Q: What does PBEsol give for vanadium incorporated on the Sc sublattice in N2 Sc1 Ta1 (space group P6_3/mmc) (1 of 8 replaced)?
A: The ΔE_sub is 2.9 eV.

Q: What does r2SCAN give for Ta substituting for Zr (14-fold site) in Zr5Ga4 (space group P63/mcm) (1 in 20)?
A: The electronic density of states near the Fermi level (within about 0.4 eV) is 0.824 states/eV per atom.

Q: What does r2SCAN+rVV10 give for a (10-10)-oriented Cu1 F6 Pt1 surface (space group R-3) (thickness t = 7.2 Å)?
A: The largest local spin magnetic moment μ_spin is 0.970 μB.

Task: estimate the PBEsol result for Cd8 Mg2 S6 Se3 Te1 (space group Pm).
Answer: CBM effective mass 0.11 m_e

Q: What does r2SCAN give for a neutral C vacancy (next to 2 Hf and 4 Nb) in HfNb5C4 (space group P-1) (30-atom cell)?
A: The mean outward displacement of first-shell atoms from the defect site is 0.056 Å and the largest displacement of a host atom is 0.120 Å.

Task: estimate the HSEsol result for the (010) surface of MgHgS2 (space group Pmc21) (7.0 Å film).
Answer: computed minimum direct band gap 2.622 eV

Q: What does EAM (force field) give for a (1 1 0)-oriented Cu2 Fe1 Pt1 surface (space group P4mm) (thickness t = 9.5 Å)?
A: The surface energy is 2.1 J m⁻².

Q: What does LDA give for MnCd15As32 (space group I222)?
A: The largest local spin magnetic moment μ_spin is 4.639 μB.

Task: estimate the PBEsol result for Cu1 Mg2 Ni1 (space group Fm-3m).
Answer: B0 87 GPa

Q: What does PBE0 give for the neutral N vacancy in As2 Ga3 N1 (space group Pmm2) (24 atoms per supercell) (remark: doubtful)?
A: The total spin magnetic moment of the cell is 0.000 μB and the largest local spin magnetic moment μ_spin is 0.000 μB.

Task: estimate the LDA result for the (100) surface of IrCo7Ni2 (space group C2/m) (18.7 Å film).
Answer: net magnetization 1.2 μ_B/atom

Q: What does r2SCAN give for the (010) surface of IrP2 (space group P21/c) (11.6 Å film)?
A: The E_vac − E_CBM is 5.1 eV.

Q: What does r2SCAN give for Ir1 Ni1 Sc1 Y1 (space group F-43m)?
A: The mean atomic volume is 18 Å3/atom.

Q: What does LDA give for Ba1 Ga2 Pt2 (space group P4/nmm)?
A: The electronic density of states near the Fermi level (within about 0.2 eV) is 0.538 states/eV per atom.

Q: What does HSE06 give for a (10-10)-oriented Mg1 Se4 Te2 Zn5 surface (space group P31m) (thickness t = 12.4 Å)?
A: The average nearest-neighbor distance is 2.475 Å, the distance between the top and bottom atomic planes of the slab is 10.98 Å and the smallest interatomic separation is 2.381 Å.

Task: estimate the r2SCAN result for a (11-20)-cut slab of Al4 Co2 Pt1 Ru1 (roughly 8 Å in thickness, corresponding to a {110} face of the cubic parent).
Answer: electron work function 4.9 eV